{"formula": "Sb₂Te₃", "sg": "R3̄m", "case": "tetradymite structure, uniaxial tensile stress along [101̄0]", "xc": "r²SCAN+rVV10", "remark": "past the first instability in r2SCAN+rVV10", "shortest interatomic distance d(Sb–Te) at the highest stress for pairs that were neighbours before straining [angstrom]": 2.94, "length of the longest original Sb–Te bond at the stress maximum [angstrom]": 3.48}